Calculations on the reaction [C2H3O2]* + Hf(MeCp)2Me2 → Me* + [C2H3O2]Hf(MeCp)2Me (Hf(MeCp)2Me2 = dimethylbis(methylcyclopentadienyl)hafnium) at a full inhibitor layer of acetic acid (bound by AcOH + NH2* → C2H3O2* + NH3; 4.3 per nm²) on amorphous Si3N4 with 4.3 NH2 and 4.3 NH per nm² (1.16 nm² cell) with r²SCAN+rVV10 (remark: an unconfirmed saddle; one patch of a glass that a learned potential made; the slab has a lower form) yield a Hf–O distance of the forming or breaking bond in the activated complex of 2.63 Å, a C–Si distance of the forming or breaking bond in the activated complex of 1.91 Å, a Hf–C distance of the forming or breaking bond in the activated complex of 2.64 Å and an O–Si distance of the forming or breaking bond in the activated complex of 1.90 Å.